Simulation summary

Within r²SCAN, a (11-20) film of GaAlN2 (about 8 Å thick, with B for the outermost Ga) is found to have a VBM depth below vacuum of 5.51 eV. A (100) slab of Al2SeS in No. 31 (7.5 Å film) was studied in GGA-PBE, where its mean nearest-neighbour distance equals 2.289 angstrom, its separation of the film's two opposite outermost atomic planes equals 6.311 angstrom and its smallest interatomic separation equals 2.180 angstrom. A (110) slab of VGeSi in No. 22 (6.1 Å film) was studied in GGA-PBE, where its work function φ equals 4.50 eV. Within r²SCAN, a (11-20) slab of In2PSb in No. 156 (4.4 Å film) is found to have a VBM depth below vacuum of 5.43 eV.